First-principles data

When Ag2Al2S2TeSe [P1, No. 1] is calculated with GGA-PBEsol, the hole mass (harmonic mean over directions) is 0.360 m_e, the shear modulus (Hill average) is 19.04 GPa, the Young's modulus (Hill average) is 51.80 GPa, the highest zone-centre vibration of the computed cell is 419.9 cm⁻¹, the energy of mixing from AgAlSTe and AgAlSSe in the Cc structure is 4.615 meV/atom and the Poisson's ratio (Hill average) is 0.360.
When SnGe2SiTe4S4 [P2, No. 3] is calculated with SCAN+rVV10, the hole mass (harmonic mean over directions) is 0.784 m_e.
When a sheet of Sn3O4 [P21/c] (2 layers) is calculated with BEEF-vdW, the hole mass (harmonic mean over directions) is 0.802 m_e.
We ran r2SCAN-L on Ge5Si [P21/m] and found that its hole mass (harmonic mean over directions) is 0.083 m_e.